[r2SCAN+rVV10] Bi4SeS2 (R-3m, #166): ΔE_f = -0.31 eV per atom
[SCAN+rVV10] SrCaCr2O8 (I-4m2): ΔE_f = -2.53 eV per atom
[PET-OMat-S (machine-learned potential)] Ni2N (dinickel nitride) (P42/mnm, #136): ΔE_f = 0.19 eV per atom
[r2SCAN] Hf8Ru3Zn (P4/mmm, #123): ΔE_f = -0.43 eV per atom
[r2SCAN] HfV2Ta6C6 (Immm, #71): ΔE_f = -0.65 eV per atom
[MS1] RuPtNi3Al5 (P4mm): ΔE_f = -0.80 eV per atom
[PET-MAD-S 1.6 (machine-learned potential)] K2CaSnSe4 (P2/m, #10): ΔE_f = -1.31 eV per atom
[SCAN] K2CaPbBr6 (Fm-3m, #225): ΔE_f = -1.81 eV per atom
[LDA] Be6CdHgTe8 (F-43m): ΔE_f = -0.29 eV per atom
[LDA] HfTi3Si2 (Fmm2) (remark: doubtful: it includes the strain energy of another functional's geometry): ΔE_f = -0.71 eV per atom
[optB88-vdW] C14H14Cl2N2OHg (P-1, #2) (remark: doubtful: it includes the strain energy of another functional's geometry): ΔE_f = -0.17 eV per atom
[r2SCAN] In4AlPAs4 (Imm2, #44): ΔE_f = -0.43 eV per atom
[HSE06] HfNi6Zn (P-6m2, #187) (remark: doubtful: it includes the strain energy of another functional's geometry): ΔE_f = -0.22 eV per atom
[optB88-vdW] MoCu (Pm-3m, #221) (remark: doubtful: it includes the strain energy of another functional's geometry): ΔE_f = 0.50 eV per atom
[r2SCAN+D3(BJ)] GaAlN2 (P63mc): ΔE_f = -0.95 eV per atom
[r2SCAN] monoclinic NaHO (P21/m, #11): ΔE_f = -1.43 eV per atom; vs experiment: NaHO (Cmcm): formation enthalpy = -425.61 kJ/mol (298.15 K)